r²SCAN run on La₃Au₄Ge₄ (space group Immm) finished: unscreened free-carrier plasma energy ħω_p = 2.92 eV, smallest principal value of unscreened ħω_p = 2.10 eV, lowest plasmon frequency = 12.85 eV, solar energy absorption of an opaque layer = 49 %, daylight transmission at 10 nm thickness = 28 %, spectral extent of optical hyperbolicity = 0.00 eV
r²SCAN run on AuGa₈ (space group I4/mmm) finished: unscreened free-carrier plasma energy ħω_p = 9.59 eV, smallest principal value of unscreened ħω_p = 9.48 eV, lowest plasmon frequency = 13.80 eV, −Re(ε)/Im(ε) at a wavelength of 633 nm = 2.0, solar energy absorption of an opaque layer = 10 %, daylight transmission at 10 nm thickness = 9 %
r²SCAN run on HfTi₃Sn₂C₂ (space group P3m1) finished: unscreened free-carrier plasma energy ħω_p = 4.61 eV, smallest principal value of unscreened ħω_p = 3.03 eV, lowest plasmon frequency = 16.07 eV, solar energy absorption of an opaque layer = 47 %, daylight transmission at 10 nm thickness = 25 %, spectral extent of optical hyperbolicity = 0.00 eV
r²SCAN run on HfPtCu (space group I4mm) finished: unscreened free-carrier plasma energy ħω_p = 4.50 eV, smallest principal value of unscreened ħω_p = 4.06 eV, lowest plasmon frequency = 11.96 eV, interband threshold energy Eib = 0.67 eV, solar energy absorption of an opaque layer = 54 %, daylight transmission at 10 nm thickness = 29 %